First-principles data

HSE06 hybrid DFT gives an O vacancy with added 2 H near the interface of Al2O3 on GaN(0001) (0.8 Å into the amorphous Al2O3 from interface 1, the Ga face, (0001), of GaN against Al2O3) (remark: one site in one model; not checked against measurements) a binding energy (positive if bound) relative to 2 separate atoms of interstitial H 5.1 Å into the amorphous Al2O3 (Fermi level at the CBM of GaN) of 0.67 eV.